the reaction Ni(acac)* → Ni(CH3C(O)CHC(CH2)O)* + H* on Ni/Si-terminated NiSi(010) (axes b < a < c), acac: acetylacetonate by r²SCAN+rVV10//rev-vdW-DF2 (remark: this method puts whole depositions too far uphill) → reaction energy for separately adsorbed reactants and products -0.68 eV
magnesium- and hafnium-codoped wurtzite AlN, with 16.7% and 16.7% of cation sites occupied, respectively, (0001) film, -3% epitaxial strain, one Al₃₂Mg₈Hf₈N₄₈ SQS supercell by r²SCAN+rVV10 (remark: this method missed its lab check) → electromechanical coupling coefficient k_t² 7.2 %
α-cristobalite SiO2(101) with 4.9 single silanols per nm², Ir atom (in C8H12Ir; bonded to 4 C, and to 2 O of the surface) of the adsorbed product of the step O-H* + Ir(EtCp)(cod) → O-Ir(cod)* + EtCpH (cod = 1,5-cyclooctadiene), coverage 0.61 per nm² by r²SCAN ΔSCF on r²SCAN+rVV10 geometries (remark: its lab check passed, but had no case like this; its calibration, in a metal, may not carry over; the product may have lower forms; less sure for a transition metal in a compound) → Ir 4f7/2 binding energy (referenced to the vacuum level of the adsorbate-free surface, calibrated to one measured line) 66.78 eV
SiBr₃Cl* → SiBr₂Cl* + Br* on the Si-terminated C54-TiSi₂(111) surface by rev-vdW-DF2 (remark: this method missed its lab check) → forward barrier E_a,fwd, referenced to the adsorbed reactant 0.36 eV, energy of the activated complex relative to the reactant in the gas phase -0.11 eV
sinoite (Si₂ON₂), Re atom occupying a Si lattice site by hybrid DFT (HSE06) → spectral width of the emission at room temperature (e⁻ capture, initial q = +1) 0.69 eV
tetragonal (P42/nmc) HfO2 with Zr on 75% of the cation sites, with the dopants filling adjacent cation planes in turn, normal to the polar phase's c axis, stress-free, Zr24Hf8O64 cell by DFT-LDA → smallest of the three pseudocubic lattice parameters 5.024 Å, intermediate pseudo-cubic cell parameter 5.025 Å, longest pseudocubic lattice parameter 5.109 Å
4H-SiC(0001), with one OH on each top Si atom, band of the antisymmetric Si-O stretch of O bonded to two Si (one mode per cell) at the reacting site after the step O-H* + SiMe3(NMe2) → O-SiMe3* + HNMe2, 1.0 nm² cell by rev-vdW-DF2 (remark: an idealized termination; the product may have lower forms) → ω_harm 1009 cm^-1
Si(SiH₃)F₂–H in an aqueous environment, prior to attack on the bond marked by the dash by B3LYP-D4/C-PCM → interatomic distance r(Si-H) for the bond to the departing group 1.476 Å
gas-phase reaction Ti(NMe2)4 → TiH(NMe2)3 + MeN=CH2 by transition-state theory on ωB97M-V//PBE0-D3(BJ) (remark: not checked against measurements) → log10 of the first-order rate coefficient at the high-pressure limit, in s⁻¹, at 200 °C -9.1, log10 of the first-order rate coefficient at the high-pressure limit, in s⁻¹, at 300 °C -5.2, log10 of the first-order rate coefficient at the high-pressure limit, in s⁻¹, at 400 °C -2.4
the gas-phase ion-pair formation e⁻ + Ru(O)H → RuO⁺ + H⁻ + e⁻ by CCSD(T)//ωB97X-D3(BJ) (remark: not checked against measurements; some of this molecule's thresholds have a large triples correction; a ground state's spin is unsure; spin-contaminated) → thermochemical onset at 0 K 10.58 eV
fcc Al, r²SCAN geometry by hybrid DFT (HSE06) → average carrier speed at the Fermi level 17.9 ×10⁵ m/s
amorphous mixed oxide of indium, gallium and zinc in the atomic proportions 4:2:3, O atom (neighbours Ga at 1.84 Å (which has 4 O), Ga at 1.84 Å (4 O), Zn at 1.99 Å (4 O)), quenched, defect-free, sample ID 3, 1 eV broadening applied, energy calibrant: measured ZnO peak by r²SCAN with half a core hole (remark: not checked against measurements; a learned potential made the glass) → absorption cross-section at the only O K-edge peak 1.33 Mb
clean Si(001)-2×1, band of the symmetric Ge-H stretch of GeH3 bonded to Si (one mode per cell) at the reacting site after the step GeH4(g) → GeH3* + H* (at the two atoms of one dimer (bare Si and bare Si)), 2.4 nm² cell by r²SCAN+rVV10 (remark: not checked against measurements; this method's intensities are noisy on Si and Ge, and weak ones by twofold or more; the product may have lower forms) → infrared intensity per cell for polarization perpendicular to the surface 16 km/mol
bare Cu(111), reaction Si2Cl6 → Si2Cl5* + Cl* at a full inhibitor layer of butanethiol (bound by BuSH → C4H9S* + ½ H2; 6.1 per nm²), less one molecule per cell,, 1.48 nm² cell by r²SCAN+rVV10 (remark: not checked against measurements; the inhibitors move aside, over an unknown barrier) → TS energy relative to separated reactants 1.21 eV, ΔE‡ (from the adsorbed state) 1.78 eV, ΔE_TS, inhibited minus uninhibited surface, each at its best site 1.22 eV, energy of the adsorbed products relative to the separated reactants 0.92 eV
gas-phase dissociation C5Me5H⁺ → C10H15⁺ (SMILES [CH2]C1=C(C)C(C)C(C)=C1C) + H, parent molecule: pentamethylcyclopentadiene by ωB97M-V//ωB97X-D3(BJ) (remark: not checked against measurements) → E_diss at 0 K 3.26 eV
zinc- and titanium-codoped wurtzite GaN, with 16.7% and 16.7% of cation sites occupied, respectively, (0001) film, 0% epitaxial strain, one Ga₃₂Zn₈Ti₈N₄₈ SQS supercell by r²SCAN+rVV10 → mean basal-plane Born effective charge of Ga (⊥ c) 2.75 e, average Born effective charge of Ga, ∥ c 2.87 e, mean basal-plane Born effective charge of Zn (⊥ c) 1.92 e, average Born effective charge of Zn, ∥ c 2.08 e, mean basal-plane Born effective charge of Ti (⊥ c) 3.58 e, average Born effective charge of Ti, ∥ c 3.92 e